Compound, Symmetry, Case, Method, Remark, Result, measured
BaCuAgO2, C2/c, -, PBEsol+D3(BJ), -, formation energy -1.33 eV per atom, -
Rb2NaMnO4, P21/m, -, HSE06, -, magnetic moment 0.25 μB per atom, -
Hf₂RhNiCu₂Al₂, P-4m2, "neutral antisite Hf on the Ni sublattice, 32-atom cell", r2SCAN, -, mean outward shift of the defect site's first shell of neighbours 0.117 Å; largest shift of a host atom 0.143 Å, -
Ag₃CuAl₂ (110) surface, P4mm, 6.4 Å film, HSEsol, doubtful: it includes the strain energy of another functional's geometry, surface energy 1.16 J/m², -
monoclinic germania (001) surface, -, 7.0 Å film, MS-B86bl, -, electron affinity 4.96 eV, -
InGa2P2Sb, Cm, "neutral P vacancy (next to 3 Ga and 1 In), 36-atom cell, from the pure elements", PET-OMAD-S (machine-learned potential), -, formation energy 2.63 eV, -
ordered ScTe₀.₅S₀.₅ (11-20) surface, R3m, 5.6 Å film, PBEsol, -, work function 3.57 eV, -
Zr3As2, Pnma, "(100) surface, 10.5 Å film", TASK, -, density of states within about 0.2 eV of the Fermi level 0.672 states/eV per atom, -
La3PdSn3Ge2, P31m, -, optB88-vdW, -, density of states within about 0.4 eV of the Fermi level 0.591 states/eV per atom, -
ScRuNiSi₂, I-4m2, -, r2SCAN, -, density of states within about 0.2 eV of the Fermi level 0.435 states/eV per atom, -
BaMg₃La₂, P4/mmm, -, r2SCAN+D3(BJ), doubtful: it includes the strain energy of another functional's geometry, formation energy -0.08 eV per atom, -
Ru₃Co₅Si₈, R3, "neutral Co vacancy defect (next to 7 Si), 32-atom cell", r2SCAN+rVV10, -, density of states within about 0.4 eV of the Fermi level 0.276 states/eV per atom; spin polarisation near the Fermi level -24.51 %; net spin moment of the cell 6.796 μB; largest spin moment on one atom 0.968 μB, -
LiAgMn₂Zr₂S₈, Imm2, -, MACE-MPA-0 (machine-learned potential), not the ground state, formation energy -1.01 eV per atom, -
Ga14Se7Bi2Te12, P1, close pair, r2SCAN, doubtful, interaction energy of the pair (negative for attraction) -0.457 eV, -
Pb2HfRuO6, I4/m, "(100) surface, 5.6 Å film", r2SCAN, "doubtful: the run may have ended in a false, metastable or unconverged electronic or spin state", ionization energy 4.77 eV, -
WMo₃Se₄Te₄, -, 2D sheet, HSEsol, doubtful, electron affinity 4.15 eV, -
YScGa (100) surface, Pnma, 7.6 Å film, r2SCAN, -, electron affinity 3.83 eV, -
Li₆TaBiO₈, Fmm2, -, HSE06, -, energy of mixing from Li3BiO4 and Li3TaO4 in the I-43m structure 0.091 meV/atom, -
SrCdAsI, R-3m, -, OFR2, -, hole mass (harmonic mean over directions) 0.325 m_e, -
Li2O, Fm-3m, "(311) surface, 5.5 Å film", HSE06, -, surface energy 1.48 J/m², -
AgCrTiS4, P2/m, -, optPBE-vdW, -, largest spin moment on one atom 2.732 μB, -
Ni₃Cu₅In₄, P-3m1, -, PBEsol, -, formation energy -0.01 eV per atom, -
ZnTe (zinc telluride), P6₄22, "C at the Zn position, 1 in 12", PBEsol, -, calculated widest gap near the Fermi level 0.537 eV; calculated gap between filled and empty levels 0.537 eV, "undoped ZnTe (sphalerite, F-43m): band gap 2.2 eV"
ordered GaSe₀.₅S₀.₅, Cm, "2D sheet, 2 layers", r2SCAN+D3(BJ), doubtful, electron affinity 3.58 eV, -